First-principles data

Crystal  Case  Method  Remark  Result
amorphous oxide of In and Zn in the atomic ratio 1:1  Zn atom (with a share of the trapped electrons; neighbours O at 1.98, 2.01 and 2.03 Å; nearest metal In at 2.61 Å; 2.52 Å from the defect) at interstitial H (charge -1; as a hydroxyl; nearest metals Zn at 2.3 Å, In at 2.5 Å, Zn at 2.5 Å, Zn at 2.7 Å and In at 3.0 Å)  HSE06 on r2SCAN geometries  such values missed their lab check; a learned potential made the glass; it may ionize in a larger cell; metals trap two of the electrons, and in HSE06 such forms are almost never as stable as charge +1; includes a lasting rearrangement of the glass  quadrupole coupling C_Q of ⁶⁷Zn 13.5 MHz; field-gradient asymmetry η 0.69
amorphous In-Ga-Zn oxide (In:Ga:Zn = 3:2:1)  Zn atom (bonded to 4 O; to 5 O without the defect; 2.24 Å from the defect) at an O vacancy (charge 0; the missing O was bonded to 2 In, 1 Ga and 1 Zn; nearest metals In at 1.7 Å, Ga at 1.8 Å, Zn at 2.2 Å, In at 2.4 Å and In at 3.4 Å)  HSE06 on r2SCAN geometries  such values missed their lab check; a learned potential made the glass  quadrupole coupling C_Q of ⁶⁷Zn 21.1 MHz
amorphous oxide of In and Zn in the atomic ratio 1:2  Zn atom (bonded to 4 O; to 5 O without the defect; 3.44 Å from the defect) at interstitial H (charge -1; as a hydroxyl; nearest metals Zn at 2.4 Å, Zn at 2.4 Å, In at 2.6 Å, In at 2.7 Å and Zn at 2.7 Å)  HSE06 on r2SCAN geometries  such values missed their lab check; a learned potential made the glass; it may ionize in a larger cell; metals trap two of the electrons, and in HSE06 such forms are almost never as stable as charge +1; includes a lasting rearrangement of the glass  quadrupole coupling C_Q of ⁶⁷Zn -17.8 MHz
non-crystalline InGaZnO<sub>4</sub> formed by cooling at 270 kelvin per picosecond  Zn atom (bonded to 4 O; 2.43 Å from the defect) at interstitial H (charge -1; as a hydroxyl; nearest metals Zn at 2.3 Å, Zn at 2.4 Å, In at 3.0 Å, Ga at 3.0 Å and In at 3.0 Å)  LAK on r2SCAN geometries  such values missed their lab check; a learned potential made the glass; metals trap two of the electrons, and in HSE06 such forms are almost never as stable as charge +1  quadrupole coupling C_Q of ⁶⁷Zn -30.5 MHz
amorphous Ga-Zn oxide (Ga:Zn = 1:1)  Zn atom (bonded to 4 O at 1.90 to 2.04 Å) (the lower in coupling of 2 such), defect-free, quenched sample 8  r2SCAN with semicore states  such values missed their lab check; a learned potential made the glass  quadrupole coupling C_Q of ⁶⁷Zn -22.9 MHz
amorphous 2:1:2 indium-gallium-zinc oxide  Zn atom (bonded to 4 O; 2.78 Å from the defect) at an O vacancy holding two H (charge +2; as one H on metal and a hydroxyl; the missing O was bonded to 2 In and 1 Zn; nearest metals In at 1.8 Å, Zn at 2.5 Å, Zn at 2.7 Å, In at 2.8 Å and Zn at 3.2 Å)  LAK on r2SCAN geometries  such values missed their lab check; a learned potential made the glass; the structure isn't a minimum in HSE06; includes a lasting rearrangement of the glass; the sign means little, as η is near 1  quadrupole coupling C_Q of ⁶⁷Zn 12.6 MHz
amorphous Ga-Zn oxide (Ga:Zn = 1:2)  Zn atom (bonded to 4 O; to 5 O without the defect; 2.70 Å from the defect) at interstitial H (charge -1; as a hydroxyl; nearest metals Zn at 2.2 Å, Zn at 2.4 Å, Zn at 2.4 Å, Zn at 2.4 Å and Zn at 2.7 Å)  HSE06 on r2SCAN geometries  such values missed their lab check; a learned potential made the glass; metals trap two of the electrons, and in HSE06 such forms are almost never as stable as charge +1; includes a lasting rearrangement of the glass  quadrupole coupling C_Q of ⁶⁷Zn -17.4 MHz
amorphous oxide of In and Zn in the atomic ratio 1:5  Zn atom (bonded to 4 O; 3.64 Å from the defect) at an O vacancy (charge +2; the missing O was bonded to 3 In and 1 Zn; nearest metals In at 2.3 Å, In at 2.4 Å, In at 2.7 Å, Zn at 2.8 Å and Zn at 3.2 Å)  HSE06 on r2SCAN geometries  such values missed their lab check; a learned potential made the glass; the sign means little, as η is near 1  quadrupole coupling C_Q of ⁶⁷Zn -12.1 MHz